Calculated properties

Al₃GaO₄P₄Zn₄ (P1, triclinic) was studied in HSE06 (remark: doubtful: it includes the strain energy of another functional's geometry), where its alloy formation enthalpy from the Pca21 parent compounds ZnGaPO and ZnAlPO equals 0.286 meV/atom.